{"formula": "Sb2SSe2", "case": "2D slab, two monolayers in the same orientation, selenium above selenium", "xc": "optB88-vdW", "VBM depth below vacuum [eV]": 5.59}
{"formula": "Ti3Pd", "sg": "Pm-3n, #223", "xc": "WC", "remark": "doubtful: it includes the strain energy of another functional's geometry", "E_form [eV/atom]": -0.37}
{"formula": "Ta2VMn", "sg": "P4/mmm", "xc": "r²SCAN", "E_form [eV/atom]": -0.06}
{"formula": "Pd2AlGa", "sg": "P4/mmm", "case": "3 + 3 superlattice", "xc": "GGA-PBEsol", "E_form [eV/atom]": -0.75}
{"formula": "Al2SeSBrCl", "sg": "Pm", "case": "2 + 2 superlattice", "xc": "G0W0+BSE", "optical reflectance for 589 nm light [%]": 11.38, "refractive index at a wavelength of 589 nm": 2.018}
{"formula": "LiLa2AuO2Te2", "sg": "P-4m2", "xc": "GGA-PBEsol", "E_form [eV/atom]": -2.12}
{"formula": "Cu3In", "sg": "I4/mmm", "xc": "vdW-DF3-opt1", "DOS within ~0.4 eV of EF [states/eV per atom]": 0.282}
{"formula": "Ca6SiGeO2", "sg": "P4/mmm", "case": "1 + 1 superlattice", "xc": "HSE06", "atomic volume [Å³/atom]": 20.9}
{"formula": "Ca4Pt4ZnCd", "sg": "Pmmm, #47", "case": "1/1 SL", "xc": "GGA-PBEsol", "calculated Eg [eV]": 0.00}
{"formula": "Ag2AlGaS4", "sg": "P3m1", "case": "1 + 1 superlattice", "xc": "GGA-PBEsol", "elastic constant C33 [GPa]": 194.9, "elastic constant C44 [GPa]": 20.76, "Hill-averaged Poisson ratio": 0.339, "longitudinal sound speed in the polycrystalline material [km/s]": 5.039, "transverse elastic wave velocity in the polycrystal [km/s]": 2.485, "elastic Debye temperature θD [K]": 316.3}
{"formula": "TiCl2I2", "sg": "Cmmm", "xc": "r²SCAN", "remark": "doubtful: it includes the strain energy of another functional's geometry", "E_form [eV/atom]": -1.38}
{"formula": "Ti2Co3Ir3", "sg": "R-3m, #166", "case": "1/1 SL", "xc": "LDA", "DOS within ~0.4 eV of EF [states/eV per atom]": 1.097}